HSE06 (partly with r2SCAN force constants) + T-matrix and Boltzmann transport gives Fe incorporated on the Zn sublattice (FeZn) in rhombohedral indium gallium zinc oxide (space group R3m, #160) (modeled as ordered, net defect charge +2 e, 2S = 4, defects at 1 × 10²⁶ m⁻³, scattering by free carriers omitted) (remark: the same calculation in r2SCAN missed its lab check on dopants that give free carriers; the defect's scattering is probably a little low; leaves out scattering by the defect's spin or reorientation; the real, disordered material conducts heat much less well) an average rate of phonon scattering by defects at 0.5 THz of 0.026 ns⁻¹ and an average rate of phonon scattering by defects at 1.5 THz of 3.1 ns⁻¹.